Crystal  Space group  System  Functional  Remark  Surface energy [J/m2]
NbAs2 (110) surface  C2/m, no. 12  12.4 Å film  PBEsol  -  1.5
Ni3Sn  Pmmn  (100) surface, 8.4 Å film  LDA  doubtful: it includes the strain energy of another functional's geometry  1.9
NiPd2IrGe2 (001) surface  P-4m2, no. 115  12.9 Å film  PET-OMat-S (machine-learned potential)  -  1.1
NbSi3C4  R3m  (11-20) surface, 6.3 Å film  PET-MAD-S 1.6 (machine-learned potential)  -  2.5